With r2SCAN ΔSCF on r2SCAN+rVV10 geometries, we obtain for a W atom (in a molecule with no bond to the surface; bonded to 4 N) of intact adsorbed W(NtBu)2(NMe2)2 on α-cristobalite SiO2(101) with 4.9 single silanols per nm² (coverage 0.61 per nm²) (remark: not checked against measurements; less sure for a transition metal in a compound) a core-level W 4f7/2 binding-energy shift (relative to W bonded to 4 N in gaseous W(NtBu)2(NMe2)2) of 0.61 eV, an initial-state part of the W 4f7/2 shift (relative to W bonded to 4 N in gaseous W(NtBu)2(NMe2)2) of 1.18 eV and a final-state (screening) part of the W 4f7/2 shift (relative to W bonded to 4 N in gaseous W(NtBu)2(NMe2)2) of -0.57 eV.